With r2SCAN+rVV10, we obtain for the ligand transfer F* + SnCl4 → Cl* + SnFCl3, which hands Cl to a top Hf atom (originally bonded to 6 F) on a-HfF4 (1.39 nm² cell) (remark: this method missed its lab check on barriers; a higher saddle may lie on the way; a lower path may exist; one site of one small amorphous model) an Ea from the adsorbed state of 0.36 eV, an ETS − E_separated reactants of -0.51 eV, an energy barrier of the back reaction from the adsorbed products of 0.00 eV and a maximum energy climb along the path through desorption, from any state to a later one of 1.38 eV.
Calculations on Ge(OH)3-OSiH3 + H2O (aqueous Ge–O cleavage, SiGe oxide cluster model) (6 further explicit waters, in pure water, associative path) with ωB97M-V/SMD//B3LYP-D4 (remark: this method missed its lab check; the change with temperature is unreliable) yield a ΔG‡ at 80 °C (maximum rise in G from the reactants or any prior minimum) of 56.4 kJ mol⁻¹, a log10 of the per-bond transition state theory rate in s⁻¹ at 80 °C in pure H2O of 4.5, a ΔG‡ at 160 °C (maximum rise in G from the reactants or any prior minimum) of 74.5 kJ mol⁻¹ and a log10 of the per-bond transition state theory rate in s⁻¹ at 160 °C in pure H2O of 4.0.
With RPBE, we obtain for Al2Au (Fm-3m, no. 225) (fluorite-type structure, in shear on (001) along [110], other stresses relaxed) (remark: the same calculation in r2SCAN missed its lab check; in r2SCAN an instability sets in before the peak) an ideal shear strength (ISS) taken as the first peak in true stress of 8.88 GPa.
Calculations on an O atom (bonded to 1 In and 2 Ga; 3.51 Å from the defect) at an O vacancy (charge +2; the missing O was bonded to 3 Ga; nearest metals Ga at 1.7 Å, Ga at 2.1 Å, Ga at 2.2 Å, Ga at 2.5 Å and Ga at 3.3 Å) in amorphous oxide of In and Ga in the atomic ratio 1:5 with LAK on r2SCAN geometries (remark: such values missed their lab check; a learned potential made the glass; the sign means little, as η is near 1) yield a ¹⁷O quadrupole coupling C_Q (eQV_zz/h) of -4.27 MHz.
Calculations on a vacancy–Ca defect pair (VAl–CaAl) in AlN (net spin 1 μB at charge +1 and 0 μB at charge 0) with r2SCAN (remark: the same atoms are lower as another defect; such values missed their lab check) yield an emission bandwidth at 0 K for electron capture by a center of charge +1 of 0.48 eV.
Calculations on non-polar orthorhombic Hf0.5Zr0.5O2 (space group Pbcn) (clamped to the polar phase's (011) plane at +3% biaxial strain, in its own lowest orientation, one quasi-random Hf16Zr16O64 cell) with PBEsol (remark: not checked against measurements) yield an energy relative to the polar o-phase (Pca2_1) film of 66.7 meV per formula unit.
With HSE06 ΔSCF on r2SCAN geometries, we obtain for a vacancy–Nb defect pair (VHf–NbHf) in monoclinic HfO2 (P2_1/c, no. 14) (charge -3, atom: O with 1 Nb at 1.85 Å and 1 Hf at 2.02 Å, 1.9 Å from the defect) (remark: such values missed their lab check) an O 1s BE shift referenced to the same crystallographic site in the pristine host of -0.77 eV and an O 1s binding energy minus its site-averaged value in the defect-free lattice of -1.03 eV.
With HISS, we obtain for a Ni-for-Zr substitution (NiZr) in monoclinic O2Zr (net spin 1 μB at charge -1 and 2 μB at charge -2) (remark: this method missed its lab check) a transition level ε(1−/2−) measured from the VBM of 1.63 eV and a transition level ε(1−/2−) measured down from the CBM of 4.51 eV.
With r2SCAN, we obtain for interstitial O in amorphous In-Ga-Zn-O with an In:Ga:Zn atomic ratio of 3:2:1 (at a site where it rests at charge 0 as a peroxide ion, with O bonded to In at 2.28 Å, In at 2.43 Å, In at 2.49 Å, and O bonded to In at 2.14 Å, In at 2.20 Å, In at 2.43 Å) (remark: a learned potential made the glass; not checked against measurements, and a related check on crystals missed; a single hole may be bound too weakly; one site in one model; a lower form of another sort isn't counted) a transition level ε(0/1−) measured down from the CBM of 0.77 eV and a transition level ε(0/1−) measured from the VBM of 0.57 eV.
Calculations on the elementary step HI_ad → H_ad + I_ad on the Rh(111) surface in the presence of 9.9 coadsorbed CO per nm² (1.01 nm² cell) with harmonic transition-state theory on rev-vdW-DF2 (remark: this method missed its lab check on clean surfaces' barriers) yield a log10 of the reverse rate constant in s⁻¹ at 300 °C, per site at unit coverages of -0.1.
Calculations on an O vacancy near the interface of SiO2 on Si-strained Si0.75Ge0.25(001) (0.9 Å into the Si0.75Ge0.25 from interface 1, total charge 0, reaction: among the atoms of Si-Si + NH3, a step that breaks N-H and forms Si-H) with r2SCAN (remark: one path at one site in one model; not checked against measurements) yield an energy change from the isolated neutral site and gaseous NH3 to the initial state of -0.31 eV and a formation energy of the final state from the neutral site and gas-phase NH3 of -0.72 eV.
With binary-encounter-Bethe (BEB) theory on G0W0 levels//ωB97X-D3(BJ), we obtain for gaseous S(NMe2)2 (name: bis(dimethylamido)sulfur) (remark: not checked against measurements) a k_ion (Maxwellian electrons, kBT = 2 eV) of 8e-16 m³/s, a k_ion (Maxwellian electrons, kBT = 3 eV) of 5.4e-15 m³/s, a k_ion (Maxwellian electrons, kBT = 5 eV) of 3.1e-14 m³/s and a k_ion (Maxwellian electrons, kBT = 10 eV) of 1.5e-13 m³/s.